DFT results

Formula	Case	Functional	Remark	Result
bare Ru(0001)	H2O adsorbed on a full inhibitor layer of acetylacetone (enol) (bound by Hacac → C5H7O2* + ½ H2; 2.5 per nm²), 1.57 nm² cell	transition-state theory on r2SCAN+rVV10	this method missed its lab check on layers' densities and losses	E_a(molecular desorption, 250 °C) in the Arrhenius rate law 0.54 eV; log10(A_des / s⁻¹) for molecular desorption at 250 °C 16.8; log10(k_des/s⁻¹) for molecular desorption at 150 °C 10.3; log10(k_des/s⁻¹) for molecular desorption at 250 °C 11.6; log10(k_des/s⁻¹) for molecular desorption at 350 °C 12.4; log10(k_des/s⁻¹) for molecular desorption at 450 °C 13.0
aqueous cleavage of the Si-O bond of Si(C3H7)(OH)2-OSiH3 (a cluster model of a low-k film or a silane's monolayer) by acid hydrolysis with H3O⁺	3 additional explicit H₂O, etchant at 1 mol L⁻¹, associative reaction path	PBE0-D3(BJ)/SMD//B3LYP-D4	this method missed its lab check; in ωB97M-V/SMD it lies below a neighboring minimum, so is no barrier from that side; probably too high, as the hydronium must stay beside the bond	ΔG‡(TS1) relative to separated reactants (Si–O formation + 2 H transfers, 25 °C) 88.9 kJ/mol